First-principles data

compound	case	functional	remark	result
junction of two fcc Cu(111) electrodes with 45.2 O atoms per nm² between them	from bottom to top, no twist between close-packed directions, aligned leads	r2SCAN	this method missed its lab check; an idealized interface; the parted faces rebuild; a lower structure may exist	work of separation (at the weakest cut) 0.93 J/m²
Σ3 asymmetric tilt GB in fcc Rh, (331) plane of one grain facing (5 5 11) of the other, tilt axis [1-10]	-	RPBE	not checked against measurements	work of separation 3.65 J/m²
Σ43 (761)[-111] symmetric tilt grain boundary in bcc W	-	RPBE	not checked against measurements	work of separation 4.51 J/m²
Mo/Cl/Mo sandwich with bcc (001) leads and an Cl coverage of 6.7 atoms/nm²	stack order bottom → top, close-packed rows ∥	r2SCAN	this method missed its lab check; an idealized interface; the parted faces rebuild; a lower electronic state may exist; it has moments that may be an artifact	work of separation (at the weakest cut) 1.85 J/m²
the Si-terminated fluorite CoSi2(111) / 8.2 H atoms per nm² / Si-terminated fluorite CoSi2(111) junction	listed from the bottom up, close-packed rows parallel, the two leads aligned	r2SCAN	this method missed its lab check; an idealized interface	work of separation (at the weakest cut) 2.38 J/m²
Σ11(77-1)/(-5-57)[1-10] asymmetric tilt GB in fcc Al	-	RPBE	not checked against measurements	work of separation 1.29 J/m²